Crystal; Method; Remark; Interfacial work of separation [J m⁻²]; W_ad (capped at 2γ_metal) [J m⁻²]; Contact angle θ [degrees]
Pb(001) on YOF(0001) (rhombohedral oxyfluoride structure); r2SCAN+rVV10; this method failed a lab check: a work of adhesion's change between two substrates; 0.30; 0.30; 111